CaPt2Ga2 (space group I4/mmm) by PET-OMat-S (machine-learned potential) → atomic volume 19.7 Å3/atom
CdSn2I6 (space group C2/m), neutral I self-interstitial, 27-atom supercell, elemental reference states by LDA (remark: doubtful: it includes the strain energy of another functional's geometry) → formation energy E_f 0.00 eV
ScPt9Sn2 (space group P4/mmm), neutral Sc-on-Sn antisite, 24-atom cell, from the pure elements by r2SCAN → formation energy E_f -2.87 eV
ZnSnCSe (space group I212121) by PET-OMat-S (machine-learned potential) → G_Hill 38.37 GPa, aggregate Young's modulus Y (VRH) 97.85 GPa, Poisson's ratio (Hill) 0.275
PbTi2O5(1 0 0) slab (space group Pmmn), slab thickness = 3.7 Å by WC → calculated band gap 3.50 eV
PdNiCuIn2 (space group P3m1), neutral In antisite on the Pd site, supercell size: 30 atoms by PBEsol → N(E) within ~0.4 eV of EF 0.468 states/eV per atom
WPt6Ag (space group P4/mmm) by HSE12s → N(E) within ~0.4 eV of EF 0.484 states/eV per atom
CoNi4(0 0 1) slab (space group I4/m), slab thickness = 6.9 Å by PBEsol → E_vac − EF 4.97 eV
GeBi2Se4 (space group R3m) by rev-vdW-DF2 → E_form -0.32 eV atom⁻¹
LaIrRhAs2 (space group P4/nmm), (100) surface, 6.5 Å film by PBEsol → N(E) within ~0.2 eV of EF 0.749 states/eV per atom
α-arsenic tritelluride (space group C2/m), W-on-As substitution (6-fold site), 1 of 12 replaced by HSE06 → calculated widest gap in the density of states around EF 0.375 eV, calculated gap between the highest occupied and lowest unoccupied levels 0.375 eV, total magnetization of the cell 3 μ_B, largest atomic spin magnetic moment 2.029 μ_B [measured: undoped As2Te3 (C2/m): band gap = 1.0 eV (298 K)]
L12 CrPt3 by LDA → magnetic moment per atom 0.64 μ_B/atom [measured: saturation moment per atom = 0.545 μB (Cu3Au type, 0 K, ordered state)]